DFT results

Cu₃ScGa₂O₆ in C2/m by PBEsol → avg. distance from Ga to its 6 NNs 2.000 angstrom, avg. distance from Sc to its 6 NNs 2.108 angstrom